{"compound": "GaRb3O3", "space_group": "C2/m", "method": "HSE06, of the electrons alone, at long wavelengths", "birefringence": 0.056, "refractive index": 1.666}